When an ordered alloy with Be on 1 of 8 In sites in InP in F-43m (neutral In7BeP8 cell of symmetry F-43m, in shear on (111) along [11-2], other stresses relaxed) is calculated with r2SCAN meta-GGA, the stored elastic energy under 1.4% shear deformation is 0.3 meV per atom, the stored elastic energy under 3.5% shear deformation is 2.1 meV per atom, the stored elastic energy under 7% shear deformation is 8.2 meV per atom, the stored elastic energy under 10.5% shear deformation is 18.1 meV per atom, the stored elastic energy under 14% shear deformation is 31.6 meV per atom and the stored elastic energy under 17.5% shear deformation is 48.1 meV per atom.